[r²SCAN+rVV10 with independent particles and HSE06's gap, at long wavelengths] NaSn3SbTe5 (R3m, No. 160), gap: HSE06, wavelength: 589, thickness: 500: long-wavelength refractive index (IPA) = 5.32, independent-particle birefringence Δn in the long-wavelength limit = 0.504
[r²SCAN with independent particles and HSE06's gap, at long wavelengths] Na3RhH4 (I4/mmm), gap: HSE06, wavelength: 589, thickness: 500: long-wavelength refractive index (IPA) = 2.26, independent-particle birefringence Δn in the long-wavelength limit = 0.333
[r²SCAN with independent particles and HSE06's gap, at long wavelengths] Ca2MgP2 (Pnma, No. 62), gap: HSE06, wavelength: 589, thickness: 500: long-wavelength refractive index (IPA) = 2.66, independent-particle birefringence Δn in the long-wavelength limit = 0.030
[r²SCAN with independent particles and HSE06's gap, at long wavelengths] K2HfS3 (C2/m), gap: HSE06, wavelength: 589, thickness: 500: long-wavelength refractive index (IPA) = 2.22, independent-particle birefringence Δn in the long-wavelength limit = 0.078